Q: What does r²SCAN give for monoclinic Sc3Al3N2O6 (C2/m, monoclinic)?
A: The calculated bandgap energy is 3.38 eV.

Task: estimate the HSE06 result for rhombohedral LiCaRuGa3 (R3m, rhombohedral) (-1.5% biaxial strain in the (0001) plane).
Answer: calculated bandgap energy 0.00 eV

Task: estimate the N12 result for tetragonal Zn2SnSe4 (I-4, tetragonal).
Answer: calculated bandgap energy 0.87 eV

Task: estimate the HSE06 result for tetragonal Pb4SSe2Te (P4/mmm, tetragonal) (+1% biaxial strain in the (001) plane).
Answer: calculated bandgap energy 0.64 eV

Task: estimate the B3PW91 result for SnSi5 (P3m1) (+3% biaxial strain in the (0001) plane, other dimensions held).
Answer: calculated bandgap energy 1.23 eV

Q: What does HSE06 give for tetragonal Al2At3 (I4_1/amd, tetragonal)?
A: The calculated bandgap energy is 0.00 eV.

Experimentally, unstrained CuGe2P3 (phase not stated) has a band gap of 0.9 eV (298 K).
Q: What does LDA give for orthorhombic CuGe2P3 (Imm2, orthorhombic) (on the lattice of CuGe2As3)?
A: The calculated bandgap energy is 0.00 eV.

Measurements on Ti3N4 (phase not stated) find an optical gap of 0.93 eV.
Task: estimate the r2SCAN0 result for monoclinic Ti3N4 (C2/m, monoclinic).
Answer: calculated bandgap energy 1.96 eV

Q: What does GAM give for LaIrAu (P-6m2) (remark: doubtful: it relaxed to a cell whose proportions differ from the given one's by over 8%)?
A: The calculated bandgap energy is 0.00 eV.

Q: What does rev-vdW-DF2 give for K2HfCl2I4 (C2/m)?
A: The calculated bandgap energy is 2.10 eV.

Task: estimate the PBEsol result for MgZn3Ge2O8 (Cm).
Answer: calculated bandgap energy 1.69 eV

Q: What does PBEsol give for D022 VAl3 (I4/mmm) (+1% biaxial strain in the (110) plane, other dimensions held)?
A: The calculated bandgap energy is 0.00 eV.

Task: estimate the HSE06 result for orthorhombic MgCdZnSe3 (Imm2, orthorhombic).
Answer: calculated bandgap energy 2.31 eV

Q: What does DSH give for tetragonal Mg2ZnCdS4 (I-4, tetragonal)?
A: The calculated bandgap energy is 4.28 eV.

In experiments on unstrained BeO (P63mc), the band gap is 10.59 eV (ground-state structure, not zinc-blende).
Q: What does GW (G₀W₀@HSE06) give for wurtzite BeO (P6_3mc, hexagonal) (+2% uniaxial strain along [1-100], other dimensions held)?
A: The calculated bandgap energy is 10.96 eV.

Task: estimate the DD-RSH-CAM result for gamma-CsPbI3 (Pnma) (-1% biaxial strain in the (001) plane).
Answer: calculated bandgap energy 3.81 eV

Task: estimate the r2SCANh result for orthorhombic SnGe2N4 (Imma, orthorhombic) (+0.5% biaxial strain in the (010) plane).
Answer: calculated bandgap energy 1.88 eV

Task: estimate the HSE12s result for tetragonal AlNbO4 (I4_1md, tetragonal) (+1.5% shear strain between [001] and [100]).
Answer: calculated bandgap energy 4.06 eV

Q: What does LDA give for orthorhombic Ti6Cd2Cu (Fmmm, orthorhombic) (+0.75% uniaxial strain along [010])?
A: The calculated bandgap energy is 0.00 eV.

Task: estimate the r2SCAN+SOC result for cubic MnCo (Pm-3m, cubic) (+3.6% biaxial strain in the (110) plane).
Answer: calculated bandgap energy 0.00 eV

When unstrained MgTe (β, wurtzite, P63mc) is measured, the band gap is 3.49 eV (direct).
Q: What does revPBE0 give for wurtzite MgTe (+1.5% shear strain between [11-20] and [1-100])?
A: The calculated bandgap energy is 4.03 eV.

Task: estimate the HISS result for orthorhombic Ag3Al5 (Fmm2, orthorhombic).
Answer: calculated bandgap energy 0.00 eV

Measurements on SiO2 (phase not stated) find a band gap of 9.0 eV (300 K).
Q: What does HSE06 give for orthorhombic SiO2 (Pbca, orthorhombic)?
A: The calculated bandgap energy is 8.02 eV.

Q: What does r2SCAN+D3(BJ) give for hexagonal InSnSb (P6_3mc, hexagonal) (-1.2% uniaxial strain along [0001])?
A: The calculated bandgap energy is 0.00 eV.

Task: estimate the HSE06 result for Mg3SOSe (Cc).
Answer: calculated bandgap energy 2.71 eV

Task: estimate the r2SCAN0 result for monoclinic Pb4STe3 (C2/m, monoclinic) (-1.5% uniaxial strain along [010]).
Answer: calculated bandgap energy 1.75 eV

Task: estimate the TPSSh result for half-Heusler ScPtSb (-3% biaxial strain in the (110) plane).
Answer: calculated bandgap energy 0.73 eV

Task: estimate the LDA result for monoclinic TaW2N3 (Cm, monoclinic).
Answer: calculated bandgap energy 0.00 eV

Task: estimate the rMGGAC result for tetragonal GeBiO2I (I4mm, tetragonal).
Answer: calculated bandgap energy 2.46 eV

Q: What does r²SCAN give for rhombohedral Co2PdSn4 (R-3m, rhombohedral) (+0.75% biaxial strain in the (0001) plane)?
A: The calculated bandgap energy is 0.00 eV.

Q: What does HSE06 give for W2Al (P63/mmc)?
A: The calculated bandgap energy is 0.00 eV.

Q: What does LDA give for trigonal LuTiSbO6 (P312, trigonal) (on the lattice of LuHfSbO6)?
A: The calculated bandgap energy is 2.38 eV.